Computed values

Compound & Space group & Functional & Wavelength (dip in reflectance) [nm] & Reflectance (dip in reflectance) [%] \\
\hline
AuCHf2Ti & No. 123 & DFT-r2SCAN & 530 & 46 \\
PdRuTe4 & No. 14 & DFT-r2SCAN & 450 & 47 \\
lanthanum monogermanide & No. 63 & DFT-r2SCAN & 490 & 42 \\
In2GeTe4 & I-42m & r2SCAN+rVV10 & 740 & 33 \\
Ag5F2Se2 & No. 12 & DFT-r2SCAN & 670 & 16 \\
Ga8Rh3Tm3 & No. 71 & DFT-r2SCAN & 480 & 48 \\
AgCa2Ga & No. 225 & DFT-r2SCAN & 580 & 36 \\
Rb2Tl2Te2Se & C2/m & r2SCAN+rVV10 & 480 & 19 \\
Mo3V3W2 & No. 71 & DFT-r2SCAN & 400 & 53 \\
Au3PdSb4Sr2 & No. 115 & r2SCAN+rVV10 & 570 & 42 \\
AgGa4Mg5 & No. 123 & DFT-r2SCAN & 500 & 64 \\
NSc4Se3 & No. 65 & DFT-r2SCAN & 390 & 22 \\
FeNiRhZn & No. 216 & DFT-r2SCAN & 690 & 52 \\
C2NbSc2 & No. 166 & DFT-r2SCAN & 440 & 32 \\
AgAu3 & No. 65 & DFT-r2SCAN & 440 & 37 \\
C12H2AgCl2N4 & No. 13 & r2SCAN+rVV10 & 590 & 8 \\